Calculated properties

When La3BiIn4O12 (Pm) is calculated with r²SCAN-L (remark: doubtful: it includes the strain energy of another functional's geometry), the alloy formation enthalpy from the Pnma parent compounds BiInO3 and LaInO3 is 1.854 meV atom⁻¹.
When LaBiIn2O6 (Pmn21) is calculated with PBEsol+D3 (remark: doubtful: it includes the strain energy of another functional's geometry), the alloy formation enthalpy from the Pnma parent compounds BiInO3 and LaInO3 is -6.819 meV atom⁻¹.